* GaO6SbZr [P4_2nm]: r2SCAN K/G 2.07, longitudinal speed of sound 7.54 km s⁻¹, S-wave velocity VS 4.09 km s⁻¹, average elastic wave velocity vm 4.56 km s⁻¹, ΘD 602 K, lower limit of lattice thermal conductivity 1.7 W m-1 K-1
* CrNi7 [Fm-3m]: r2SCAN (remark: metallic, and in good metals electrons carry most of the heat) K/G 1.97, longitudinal speed of sound 6.17 km s⁻¹, S-wave velocity VS 3.40 km s⁻¹, average elastic wave velocity vm 3.79 km s⁻¹, ΘD 510 K, lower limit of lattice thermal conductivity 1.5 W m-1 K-1
* Ca5Sb2Te2 [Cmce]: r²SCAN+rVV10 K/G 1.62, longitudinal speed of sound 4.17 km s⁻¹, S-wave velocity VS 2.43 km s⁻¹, average elastic wave velocity vm 2.69 km s⁻¹, ΘD 255 K, lower limit of lattice thermal conductivity 0.51 W m-1 K-1
* PuB12 [Fm-3m]: r2SCAN K/G 0.99, longitudinal speed of sound 9.40 km s⁻¹, S-wave velocity VS 6.16 km s⁻¹, average elastic wave velocity vm 6.75 km s⁻¹, ΘD 1003 K, lower limit of lattice thermal conductivity 3.0 W m-1 K-1
* TiMnIrAl intermetallic [I-4m2]: r2SCAN K/G 2.39, longitudinal speed of sound 5.25 km s⁻¹, S-wave velocity VS 2.72 km s⁻¹, average elastic wave velocity vm 3.04 km s⁻¹, ΘD 373 K, lower limit of lattice thermal conductivity 1.0 W m-1 K-1
* O9P3Y [C222_1]: r2SCAN K/G 2.11, longitudinal speed of sound 6.40 km s⁻¹, S-wave velocity VS 3.45 km s⁻¹, average elastic wave velocity vm 3.85 km s⁻¹, ΘD 492 K, lower limit of lattice thermal conductivity 1.4 W m-1 K-1
* rhodium indium germanide Rh3InGe2 [P6_3/mmc]: r2SCAN (remark: metallic, and in good metals electrons carry most of the heat) K/G 2.85, longitudinal speed of sound 4.83 km s⁻¹, S-wave velocity VS 2.36 km s⁻¹, average elastic wave velocity vm 2.65 km s⁻¹, ΘD 315 K, lower limit of lattice thermal conductivity 0.85 W m-1 K-1
* CaY2Ga6 intermetallic [P6/mmm]: r2SCAN (remark: metallic, and in good metals electrons carry most of the heat) K/G 1.30, longitudinal speed of sound 5.14 km s⁻¹, S-wave velocity VS 3.17 km s⁻¹, average elastic wave velocity vm 3.50 km s⁻¹, ΘD 375 K, lower limit of lattice thermal conductivity 0.83 W m-1 K-1
* GeO8Y4 [Pnma]: r2SCAN K/G 2.26, longitudinal speed of sound 6.32 km s⁻¹, S-wave velocity VS 3.33 km s⁻¹, average elastic wave velocity vm 3.73 km s⁻¹, ΘD 466 K, lower limit of lattice thermal conductivity 1.3 W m-1 K-1
* C6H15ClN2O [P2_1]: r²SCAN+rVV10 K/G 2.03, longitudinal speed of sound 4.23 km s⁻¹, S-wave velocity VS 2.31 km s⁻¹, average elastic wave velocity vm 2.57 km s⁻¹, ΘD 372 K, lower limit of lattice thermal conductivity 1.2 W m-1 K-1
* Nb2W8Mo [C2/m]: r2SCAN (remark: metallic, and in good metals electrons carry most of the heat) K/G 2.12, longitudinal speed of sound 5.34 km s⁻¹, S-wave velocity VS 2.87 km s⁻¹, average elastic wave velocity vm 3.21 km s⁻¹, ΘD 377 K, lower limit of lattice thermal conductivity 0.96 W m-1 K-1
* lithium formate monohydrate (CH3LiO3): r²SCAN+rVV10 K/G 2.74, longitudinal speed of sound 4.79 km s⁻¹, S-wave velocity VS 2.37 km s⁻¹, average elastic wave velocity vm 2.67 km s⁻¹, ΘD 379 K, lower limit of lattice thermal conductivity 1.2 W m-1 K-1
* Zr2RhIn intermetallic [P4/mmm]: r2SCAN (remark: metallic, and in good metals electrons carry most of the heat) K/G 2.47, longitudinal speed of sound 4.71 km s⁻¹, S-wave velocity VS 2.42 km s⁻¹, average elastic wave velocity vm 2.71 km s⁻¹, ΘD 298 K, lower limit of lattice thermal conductivity 0.72 W m-1 K-1
* triclinic H3BO3 [P-1]: r²SCAN+rVV10 K/G 1.90, longitudinal speed of sound 4.43 km s⁻¹, S-wave velocity VS 2.47 km s⁻¹, average elastic wave velocity vm 2.75 km s⁻¹, ΘD 398 K, lower limit of lattice thermal conductivity 1.2 W m-1 K-1
* ScZr2Zn5 [I4/mmm]: r2SCAN (remark: metallic, and in good metals electrons carry most of the heat) K/G 2.37, longitudinal speed of sound 4.82 km s⁻¹, S-wave velocity VS 2.50 km s⁻¹, average elastic wave velocity vm 2.80 km s⁻¹, ΘD 324 K, lower limit of lattice thermal conductivity 0.83 W m-1 K-1
* BaLaBiNiO6 [P1]: r²SCAN+U K/G 2.27, longitudinal speed of sound 5.19 km s⁻¹, S-wave velocity VS 2.73 km s⁻¹, average elastic wave velocity vm 3.05 km s⁻¹, ΘD 379 K, lower limit of lattice thermal conductivity 1.0 W m-1 K-1
* Ca2CoSi2 [C2/m]: r2SCAN (remark: metallic, and in good metals electrons carry most of the heat) K/G 1.34, longitudinal speed of sound 6.01 km s⁻¹, S-wave velocity VS 3.68 km s⁻¹, average elastic wave velocity vm 4.06 km s⁻¹, ΘD 446 K, lower limit of lattice thermal conductivity 1.0 W m-1 K-1
* tin sulfide SnS [Amm2]: r²SCAN+rVV10 (remark: metallic, and in good metals electrons carry most of the heat) K/G 1.46, longitudinal speed of sound 3.19 km s⁻¹, S-wave velocity VS 1.91 km s⁻¹, average elastic wave velocity vm 2.11 km s⁻¹, ΘD 213 K, lower limit of lattice thermal conductivity 0.45 W m-1 K-1 [measured: SnS (Pnma): longitudinal speed of sound = 3715 m/s (ultrasonic pulse echo), transverse speed of sound = 1701 m/s (ultrasonic pulse echo); SnS (phase not stated): Debye temperature = 270 K (80 K)]
* Ca2Rh2Zn3Ga intermetallic [Cm]: r2SCAN (remark: metallic, and in good metals electrons carry most of the heat) K/G 2.45, longitudinal speed of sound 4.09 km s⁻¹, S-wave velocity VS 2.10 km s⁻¹, average elastic wave velocity vm 2.35 km s⁻¹, ΘD 264 K, lower limit of lattice thermal conductivity 0.65 W m-1 K-1
* Zr3Ni8Al intermetallic [R3m]: r2SCAN (remark: metallic, and in good metals electrons carry most of the heat) K/G 2.35, longitudinal speed of sound 5.96 km s⁻¹, S-wave velocity VS 3.10 km s⁻¹, average elastic wave velocity vm 3.47 km s⁻¹, ΘD 437 K, lower limit of lattice thermal conductivity 1.2 W m-1 K-1
* tantalum sulfide Ta2S3 [P2_1/m]: r2SCAN (remark: metallic, and in good metals electrons carry most of the heat) K/G 1.80, longitudinal speed of sound 4.41 km s⁻¹, S-wave velocity VS 2.49 km s⁻¹, average elastic wave velocity vm 2.77 km s⁻¹, ΘD 316 K, lower limit of lattice thermal conductivity 0.77 W m-1 K-1
* zirconium tin germanide Zr5SnGe2 [I4/mcm]: r2SCAN (remark: metallic, and in good metals electrons carry most of the heat) K/G 1.73, longitudinal speed of sound 5.48 km s⁻¹, S-wave velocity VS 3.13 km s⁻¹, average elastic wave velocity vm 3.48 km s⁻¹, ΘD 377 K, lower limit of lattice thermal conductivity 0.86 W m-1 K-1
* CuGeO3 [P2_1/c]: r2SCAN K/G 2.45, longitudinal speed of sound 6.83 km s⁻¹, S-wave velocity VS 3.51 km s⁻¹, average elastic wave velocity vm 3.93 km s⁻¹, ΘD 540 K, lower limit of lattice thermal conductivity 1.6 W m-1 K-1
* YSc2Ru3 intermetallic [P4/mmm]: r2SCAN (remark: metallic, and in good metals electrons carry most of the heat) K/G 2.62, longitudinal speed of sound 5.22 km s⁻¹, S-wave velocity VS 2.62 km s⁻¹, average elastic wave velocity vm 2.94 km s⁻¹, ΘD 339 K, lower limit of lattice thermal conductivity 0.87 W m-1 K-1
* Sr3In3Ga2 intermetallic [Cmcm]: r2SCAN (remark: metallic, and in good metals electrons carry most of the heat) K/G 1.42, longitudinal speed of sound 3.77 km s⁻¹, S-wave velocity VS 2.27 km s⁻¹, average elastic wave velocity vm 2.51 km s⁻¹, ΘD 244 K, lower limit of lattice thermal conductivity 0.49 W m-1 K-1
* Ge2Pd4Sc3Si2 [Immm]: r2SCAN (remark: metallic, and in good metals electrons carry most of the heat) K/G 1.93, longitudinal speed of sound 5.85 km s⁻¹, S-wave velocity VS 3.24 km s⁻¹, average elastic wave velocity vm 3.61 km s⁻¹, ΘD 421 K, lower limit of lattice thermal conductivity 1.1 W m-1 K-1
* scandium zirconium fluoride ScZr3F15 [R-3c]: r2SCAN K/G 1.86, longitudinal speed of sound 6.35 km s⁻¹, S-wave velocity VS 3.55 km s⁻¹, average elastic wave velocity vm 3.95 km s⁻¹, ΘD 510 K, lower limit of lattice thermal conductivity 1.4 W m-1 K-1
* LaY2Ga6 intermetallic [P6/mmm]: r2SCAN (remark: metallic, and in good metals electrons carry most of the heat) K/G 1.29, longitudinal speed of sound 5.09 km s⁻¹, S-wave velocity VS 3.14 km s⁻¹, average elastic wave velocity vm 3.46 km s⁻¹, ΘD 369 K, lower limit of lattice thermal conductivity 0.81 W m-1 K-1
* NaVO2(IO3)2·H2O [P2_1]: r²SCAN+rVV10 K/G 1.71, longitudinal speed of sound 3.79 km s⁻¹, S-wave velocity VS 2.18 km s⁻¹, average elastic wave velocity vm 2.42 km s⁻¹, ΘD 308 K, lower limit of lattice thermal conductivity 0.83 W m-1 K-1
* scandium titanium selenide ScTi2Se4 [C2/m]: r2SCAN K/G 1.61, longitudinal speed of sound 4.92 km s⁻¹, S-wave velocity VS 2.87 km s⁻¹, average elastic wave velocity vm 3.18 km s⁻¹, ΘD 341 K, lower limit of lattice thermal conductivity 0.77 W m-1 K-1
* Sr8PdAu2 intermetallic [C2/m]: r2SCAN (remark: metallic, and in good metals electrons carry most of the heat) K/G 2.42, longitudinal speed of sound 2.79 km s⁻¹, S-wave velocity VS 1.44 km s⁻¹, average elastic wave velocity vm 1.61 km s⁻¹, ΘD 138 K, lower limit of lattice thermal conductivity 0.26 W m-1 K-1
* Ba3Cl2Er2O5 [I4/mmm]: r2SCAN K/G 1.99, longitudinal speed of sound 4.44 km s⁻¹, S-wave velocity VS 2.44 km s⁻¹, average elastic wave velocity vm 2.72 km s⁻¹, ΘD 298 K, lower limit of lattice thermal conductivity 0.71 W m-1 K-1